Computed values

compound & space group & method & result \\
\hline
Cd6SeSTe4 & Cm & r²SCAN & average distance between S and its 4 nearest neighbours 2.608 angstrom; average distance between Se and its 4 nearest neighbours 2.696 angstrom \\
ScNi6C2S2 & Pm & PBEsol & average distance between S and its 4 nearest neighbours 2.267 angstrom \\
Be6TeS5 & Cm & PBEsol & average distance between S and its 4 nearest neighbours 2.118 angstrom; average distance between Te and its 4 nearest neighbours 2.353 angstrom \\
CdHg$_5$SeS$_5$ & No. 6 & PBE & average distance between S and its 4 nearest neighbours 2.597 angstrom; average distance between Se and its 4 nearest neighbours 2.673 angstrom \\